Computed values

Q: What does rev-vdW-DF2//r2SCAN+rVV10 give for acetylacetone (enol) adsorbed on GaN(10-10), with one F on each top Ga and one H on each top N (coverage 1.01 per nm², intact) (remark: not checked against measurements)?
A: The ΔE$_{ads}$ (negative means binding) is -0.74 eV.

Task: estimate the optB88-vdW//rev-vdW-DF2 result for CH$_3$N(CH$_3$)CH$_2$C(CH$_3$)O(ads) → CH$_3$CCH$_2$N(CH$_3$)CH$_3$(ads) + O(ads) on Al-terminated Ni$_2$Al$_3$(10-11) (remark: not checked against measurements).
Answer: energy change of the surface reaction, each species adsorbed on its own -1.45 eV

Task: estimate the PBEsol on HSE06 geometries result for a titanium–gallium defect pair (Ti$_\text{Mg}$–Ga$_\text{Mg}$) in cubic MgO (space group Fm-3m) (charge -1, spin 1, about C2v symmetry, nucleus: Ti with 6 O at 2.16 to 2.28 Å, part of the defect and with the most spin) (remark: transition-metal guests' couplings missed their lab check; much of the isotropic part may be the PAW potential's error; the orbital term is left out, and may be large).
Answer: ⁴⁷Ti isotropic hyperfine coupling constant 28.1 MHz

Q: What does HSE06 on r2SCAN geometries give for an O atom (of a hydroxyl; neighbours Zn at 1.96 Å (which has 4 O), Zn at 2.00 Å (4 O), Zn at 2.21 Å (4 O); H at 0.979 Å; 0.98 Å from the defect) at interstitial H (charge +1; as a hydroxyl; nearest metals Zn at 2.4 Å, Zn at 2.4 Å, Zn at 2.6 Å, Ga at 2.8 Å and Zn at 2.8 Å) in In-Ga-Zn oxide (amorphous, 1:3:6 metal atomic ratio) (remark: such values missed their lab check; a learned potential made the glass; includes a lasting rearrangement of the glass)?
A: The ¹⁷O C_Q is -5.31 MHz and the EFG asymmetry parameter η is 0.50.

Q: What does r2SCAN with semicore states give for a Ga atom (bonded to 4 O at 1.80 to 1.94 Å) (the lower in coupling of 2 such) in non-crystalline In-Ga oxide of metal composition In:Ga = 1:2 (defect-free, melt-quenched sample 3) (remark: such values missed their lab check; a learned potential made the glass)?
A: The C_Q (e²qQ/h) of ⁷¹Ga is 24.4 MHz.

Task: estimate the r2SCAN with semicore states result for a Ga atom (bonded to 5 O at 1.84 to 2.05 Å) in non-crystalline Ga-Zn oxide of metal composition Ga:Zn = 2:1 (defect-free, melt-quenched sample 5) (remark: such values missed their lab check; a learned potential made the glass).
Answer: C_Q (e²qQ/h) of ⁷¹Ga -23.0 MHz

Q: What does HSE06-D3(BJ) on r2SCAN+rVV10 geometries give for one H$_2$ molecule on free-standing pristine monolayer 1H-WS$_2$ (remark: r2SCAN+rVV10 missed its lab check on the few such cases measured)?
A: The adsorption energy E$_{ads}$ in the physisorbed state (negative when bound) is -0.065 eV.

Task: estimate the collision-limit rate theory on ωB97M-V//ωB97X-D3(BJ) result for the gas-phase proton-transfer reaction In(NH$_2$)$_2$Cl + NH$_3$ → In(NH$_2$)$_3$ + HCl (remark: this method missed its lab check on rates; no saddle was found, and the real rate may be far lower).
Answer: upper limit to log₁₀ k at 100 °C (high-pressure limit, k in cm³ molecule⁻¹ s⁻¹) -25.5, upper limit to log₁₀ k at 200 °C (high-pressure limit, k in cm³ molecule⁻¹ s⁻¹) -22.1, upper limit to log₁₀ k at 300 °C (high-pressure limit, k in cm³ molecule⁻¹ s⁻¹) -19.8 and upper limit to log₁₀ k at 400 °C (high-pressure limit, k in cm³ molecule⁻¹ s⁻¹) -18.2

Q: What does HSE06 hybrid DFT give for HfO$_2$:Ag (Pca2₁, 6.25% cation-site substitution, 4.69% of O sites vacant for charge balance) (zero stress, single Hf$_{30}$Ag$_2$O$_{61}$ SQS, single domain, axis 1 ∥ long axis, axis 3 ∥ P (fluorite reference)) (remark: not checked against measurements)?
A: The piezoelectric tensor element e33 is -0.64 C m⁻², the piezoelectric tensor element e31 is -0.12 C m⁻², the piezoelectric tensor element e32 is -1.31 C m⁻², the piezoelectric tensor element e15 is 0.25 C m⁻² and the piezoelectric tensor element e24 is 0.72 C m⁻².

Task: estimate the PBE0-D3(BJ)/SMD//B3LYP-D4 with 12 explicit outer waters result for the solution-phase equilibrium C$_2$H$_4$NO$_2$⁻ + [Ba(H$_2$O)$_9$]²⁺ ⇌ [Ba(C$_2$H$_4$NO$_2$)(H$_2$O)$_8$]⁺ + H$_2$O (solvent: water) (ligand, in any protonation state: glycinate) (remark: the same calculation in ωB97M-V/SMD missed its lab check; the method's mean absolute error on like measurements is 3.3 log units).
Answer: log K for binding at 25 °C 3.1

Q: What does LAK on r2SCAN geometries give for an O atom (bonded to 1 In and 2 Ga; 2.51 Å from the defect) at an O vacancy holding one H (charge -1; as H on metal; the missing O was bonded to 1 In, 1 Ga and 1 Zn; nearest metals Ga at 1.5 Å, Zn at 1.7 Å, In at 2.3 Å, Zn at 3.0 Å and Zn at 3.3 Å) in low-density amorphous structure of InGaZnO$_4$ at 5.24 grams per cubic centimetre (remark: such values missed their lab check; a learned potential made the glass; it may ionize in a larger cell; metals trap two of the electrons, and in HSE06 such forms are almost never as stable as charge +1)?
A: The ¹⁷O C_Q is 5.68 MHz.

Q: What does PBEsol on HSE06 geometries give for Cr on La's site in hexagonal La2O3 (space group P-3m1) (charge +1, spin 1, about C3v symmetry, nucleus: La with 7 O at 2.36 to 2.67 Å, 3.98 Å from the atom with the most spin, mean of 6 alike) (remark: hardly checked against measurements for such a metal; the isotropic part lacks core polarization)?
A: The ¹³⁹La Fermi contact hyperfine coupling is -0.74 MHz and the axial component T of the ¹³⁹La A-tensor (A∥ = a$_{iso}$ + 2T) is -0.32 MHz.

Q: What does r2SCAN meta-GGA give for an extra Rh atom in amorphous SiOₓ with x = 1.5 (defect charge +1, energetically preferred site of each cell, arithmetic mean over cells) (remark: this method missed its lab check; the glass is a bond-switching model)?
A: The first-neighbour distance of the Rh atom is 2.17 Å.

Q: What does PBEsol on r2SCAN geometries give for Ga on Ni's site in Ni3Si (space group Pm-3m) (remark: not checked against measurements)?
A: The solution energy of Ga relative to bulk Ga and bulk Ni is 0.16 eV.

Q: What does rev-vdW-DF2 give for HCHO* dissociation to CH$_2$* + O* on Cl/Ru(0001) with 5.9 Cl atoms/nm² (in-plane cell area 1.02 nm²) (remark: this method missed its lab check on clean surfaces' barriers)?
A: The activation energy from the adsorbed reactant is 0.97 eV, the reverse activation barrier from the separately adsorbed products is 1.87 eV and the difference in gas-referenced transition-state energy between the covered and clean surfaces (covered − clean) is 0.67 eV.

Task: estimate the HSE06 on r2SCAN geometries result for an O atom (bonded to 1 In and 2 Ga; 2.91 Å from the defect) at an O vacancy holding one H (charge -1; as H on metal; the missing O was bonded to 1 In, 2 Ga and 1 Zn; nearest metals Zn at 2.1 Å, In at 2.2 Å, Ga at 2.2 Å, Ga at 2.8 Å and Zn at 3.1 Å) in In-Ga-Zn oxide (amorphous, 1:4:1 metal atomic ratio) (remark: such values missed their lab check; a learned potential made the glass; it may ionize in a larger cell; metals trap two of the electrons, and in HSE06 such forms are almost never as stable as charge +1).
Answer: ¹⁷O C_Q 6.34 MHz